DFT results

| compound | space group | system | functional | remark | mean lattice thermal conductivity in HSE06 at 600 K [W/(m K)] | lattice thermal conductivity in its worst direction at 600 K by the Boltzmann equation in HSE06 [W/(m K)] | ratio of the best direction's lattice thermal conductivity to the worst's at 600 K by the Boltzmann equation in HSE06 |
|---|---|---|---|---|---|---|---|
| V2SiO5 | Fddd, No. 70 | temperature: 600 | Boltzmann equation in the hybrid HSE06 | without scattering by spins | 7.7 | 4.19 | 2.31 |